First-principles data

Calculations on Cd5ZnS2Te4 (Cm) with HSE06 yield an E_form of -0.62 eV atom⁻¹. Calculations on Ta5Nb3 (P4/mmm) (-0.75% biaxial strain parallel to (001)) with SOGGA yield a D(E) averaged from about 0.2 eV below to about 0.2 eV above E_F of 1.392 states/eV per atom and a mean in-plane normal stress in the tension-positive convention of -1.880 GPa. Calculations on Fe2Ga2O5 (P-3m1) (AFM stacking of FM (11-20) layers) with HSE06 yield a net magnetic moment μ of 0.00 μB per atom. Calculations on ZrRu2Sn (Fm-3m) with GGA-PBEsol yield a D(E) averaged from about 0.2 eV below to about 0.2 eV above E_F of 0.117 states/eV per atom, a Voigt–Reuss–Hill shear modulus of 110.0 GPa, a Young's modulus (Voigt–Reuss–Hill average) of 281.5 GPa, an elastic stiffness c11 of 359.0 GPa, an elastic stiffness c12 of 140.4 GPa and an elastic stiffness c44 of 110.4 GPa.